First-principles data

1. hydrolysis of Si(CH2Cl)(CH3)2-OSiH3 at the Si-O bond by H2O with H3PO4 as helper, in water (cluster model of a silylated oxide or low-k film), 3 extra explicit H2O, [etchant] = 1 M, direct route, no adduct: ωB97M-V/SMD//B3LYP-D4 (remark: this method missed its lab check) maximum Gibbs energy rise from the reactants or any minimum to a later transition state at 25 °C 103.6 kJ mol⁻¹, log10 of the reaction rate per bond in 1/s from the Eyring equation at 25 °C with 1 M etchant -5.4, decimal logarithm of the second-order Eyring rate coefficient per bond in dm³ mol⁻¹ s⁻¹ at 25 °C and infinite dilution -5.4
2. H2PO4⁻ attack on a MoO2(OH)-OMoO2OH cluster representing MoO3 with Mo–O bond rupture in aqueous medium, extra explicit H2O: 3, etchant: 1 mol/L, path: alternative to lowest found, mechanism: metal binds incoming group first: LC-ωPBE-D3(BJ)/SMD//B3LYP-D4 (remark: this method missed its lab check; the vibrations don't confirm a saddle; the metal has fewer neighbors than in many solids, so may react far more easily than its film; the metal may hold too few waters; ωB97M-V's barriers on metals are below measured ones; forms with a further bridge, which can be much lower, were left out) maximum Gibbs energy rise from the reactants or any minimum to a later transition state at 25 °C 33.2 kJ mol⁻¹